Computed values

1. H_i near the a-HfO2/a-In3GaZn2O8 interface, 0.6 Å into the amorphous HfO2 from interface 1, bonded to 1 O at charge +1, bonded to 2 Hf + 1 Zn at charge -1: HISS (remark: one site in one model; shallow levels aren't counted) stable charge across the gap of amorphous In3GaZn2O8 1 e
2. near-interface oxygen vacancy in a-Al2O3/a-In3GaZn2O8, 0.4 Å into the amorphous Al2O3 from interface 1, at a site bonded to 3 Al: HSE06 (remark: one site in one model; shallow levels aren't counted; a lower structure may be missing) stable charge across the gap of amorphous In3GaZn2O8 2 e